Crystal	Space group	Case	Method	Result
RbBe$_2$CN$_3$	#5	temperature: 300	r2SCAN+rVV10	largest principal value of the r2SCAN BTE lattice thermal conductivity tensor at 300 K 24.83 W/m-K; smallest principal value of the lattice thermal conductivity tensor at 300 K from the Boltzmann transport equation with r²SCAN 3.63 W/m-K; ratio of maximum to minimum directional lattice thermal conductivity at 300 K from the Boltzmann transport equation with the r2SCAN functional 6.83; κ$_L$ (avg., isotopically pure, 300 K, r2SCAN-BTE) 17.76 W/m-K; average frequency-normalised phonon linewidth at 300 K (Boltzmann transport, r2SCAN) 2.4 %; fractional contribution of intermode tunnelling to κ$_{ph}$ at T = 300 K from the phonon Boltzmann equation in r2SCAN 1 %
Ba$_2$TiO$_4$	#12	temperature: 300	DFT-r2SCAN	largest principal value of the r2SCAN BTE lattice thermal conductivity tensor at 300 K 1.59 W/m-K; κ$_L$ (avg., isotopically pure, 300 K, r2SCAN-BTE) 1.37 W/m-K; proportion of heat-carrying phonon scattering due to four-phonon interactions in an r2SCAN BTE calculation at 300 K 24 %; κ-weighted median phonon MFP (r2SCAN, BTE, 300 K) 4.4 nm; κ$_{ph}$,a (300 K, r2SCAN BTE) 1.23 W/m-K; r2SCAN lattice thermal conductivity κ$_L$ in the b direction at 300 K from the phonon Boltzmann equation 1.28 W/m-K